DFT results

| formula | case | theory | remark | isotropic ²⁷Al hyperfine coupling a [MHz] | axial ²⁷Al hyperfine coupling b (A∥ = a + 2b) [MHz] |
|---|---|---|---|---|---|
| alpha-Al2O3 | magnesium–vacancy defect pair (Mg_Al–V_Al), charge -1, spin 1/2, about C1 symmetry, nucleus: Al with 6 O at 1.82 to 1.99 Å, 1.92 Å from the atom with the most spin | HSE06 | the ground state is unsure; the isotropic part lacks core polarization | -23.7 | 1.15 |